compound & case & method & remark & shortest interfacial O-Hf bond, adsorbate O to substrate Hf [angstrom] & largest C-O bond length change upon adsorption [angstrom] & largest O-H bond length change upon adsorption [angstrom] \\
\hline
iPrOH adsorbed on amorphous HfO2 with 6.7 OH per nm² & molecular adsorption, coverage 0.84 nm⁻² & r²SCAN+rVV10 & one small patch, and a learned potential made the glass & 2.39 & 0.022 & 0.012 \\